Computed values

[ωB97M-V/C-PCM//B3LYP-D4] the aqueous cleavage of the Si-H bond of SiH(NH2)2-H (a cluster model of hydrogen-rich nitride or polysilazane) by water, 3 further explicit waters, in pure water, an alternative to the lowest path found, associative path (remark: this method missed its lab check): maximum Gibbs energy rise from the reactants or any minimum to a later transition state at 25 °C = 85.6 kJ/mol
[PBEsol on HSE06 geometries] wurtzite GaN (P63mc), interstitial W, charge +1, spin 1/2, about Cs symmetry, nucleus: Ga with 4 N at 1.89 to 1.98 Å and 1 W at 2.71 Å, 2.71 Å from the atom with the most spin (remark: the isotropic part lacks core polarization): isotropic hf interaction constant a of ⁶⁹Ga = 3.21 MHz, ⁶⁹Ga anisotropic hyperfine parameter b (A∥ = a + 2b) = 3.29 MHz
[r²SCAN] amorphous oxide of Ga and Zn in the atomic ratio 1:1, Ga atom (bonded to 4 O; 2.64 Å from the defect) at interstitial H (charge +1; as a hydroxyl; nearest metals Zn at 2.2 Å, Ga at 2.3 Å, Zn at 2.4 Å, Zn at 2.6 Å and Ga at 2.6 Å) (remark: not checked against measurements; a learned potential made the glass; without the cell's charged background, about 0.2 eV higher per unit of positive charge; with the core hole its sign may differ): initial-state contribution to the Ga 1s binding energy shift from the average over Ga atoms in the defect-free film = 0.20 eV, initial-state Ga 1s core-level binding energy shift relative to the same atom in the defect-free structure = -0.02 eV
[harmonic transition-state theory on r2SCAN+rVV10//rev-vdW-DF2] the reaction SiH2OH* → SiHOH* + H* on Mo/Si-terminated tetragonal MoSi2(110) (remark: the same calculation in rev-vdW-DF2 missed its lab check on barriers): decadic logarithm of the forward rate coefficient in s⁻¹ at 200 °C = 4.5, decadic logarithm of the forward rate coefficient in s⁻¹ at 300 °C = 6.1, decadic logarithm of the forward rate coefficient in s⁻¹ at 400 °C = 7.2, base-10 logarithm of the per-site reverse rate constant in s⁻¹ at 300 °C and unit coverages = 3.6